DFT results

Compound & Symmetry & Case & Theory & Surface energy σ [J m-2] \\
\hline
monoclinic intermetallic Mn5PdPt4 & C2/m & (40-1)-oriented surface & DFT-r2SCAN & 2.07 \\
orthorhombic Mo4Fe4GeSi3 & Pmn21 & (010)-oriented surface & DFT-r2SCAN & 2.28 \\
K2SiC23N(PF6)F6 & P1 & (010) surface, another cut & r2SCAN+rVV10 & 0.27 \\
hexagonal intermetallic Mn3Al & P63/mmc & (10-10)-oriented surface & DFT-r2SCAN & 1.54 \\
tetragonal iron silicide Fe9Si & P4/mmm & (105)-oriented surface & DFT-r2SCAN & 2.37 \\
ZrMnAs2 & P-3m1 & (01-12) surface & DFT-r2SCAN & 0.56 \\
Fe2Al9 & P21/c & (11-1) surface & DFT-r2SCAN & 1.36 \\
monoclinic mercury palladium telluride HgPd3Te4 & C2/m & (10-1)-oriented surface & r2SCAN+rVV10 & 0.40 \\
trigonal B3Se & P-3m1 & (0001)-oriented surface & r2SCAN+rVV10 & 0.17 \\
tetragonal CaMnFeNbN4 & P-421m & (100)-oriented surface & DFT-r2SCAN & 1.51 \\
Mn2HgGa & P4/mmm & (110) surface & DFT-r2SCAN & 0.97 \\
tetragonal yttrium cadmium sulfide Y2CdS4 & I-4m2 & (114)-oriented surface & r2SCAN+rVV10 & 0.78 \\
rhombohedral magnesium niobium oxide Mg5Nb3O12 & R3c & (12-32)-oriented surface & DFT-PBEsol & 1.36 \\
BiTi11N11 & I4/mmm & (001) surface & DFT-r2SCAN & 0.09 \\
Mn2Fe2AlB4 & Immm & (101) surface & DFT-PBEsol & 2.47 \\
rhombohedral rubidium europium sulfide RbEuS2 & R-3m & (10-17)-oriented surface & DFT-r2SCAN & 0.42 \\